DFT results

compound & system & method & remark & net Mo growth per cycle (100 °C) [atoms/nm²] & net Mo growth per cycle (200 °C) [atoms/nm²] & net Mo growth per cycle (300 °C) [atoms/nm²] \\
\hline
molybdenum thermal ALD on Mo(110), precursor MoOCl$_4$, second reactant NH$_3$, third reactant H$_2$ & doses: 10 Pa for 2 s then 100 Pa for 10 s then 100 Pa for 10 s, with 5 s purges & a mean-field microkinetic model on r2SCAN+rVV10//rev-vdW-DF2 (worse than guessing on published processes) & this model missed its lab check; saturation is unsure, as dense layers rebuild the surface; no growth of Mo, with solid MoO2 favoured; that may be false, as this functional puts deposition too far uphill & 0.00 & 0.00 & 0.00 \\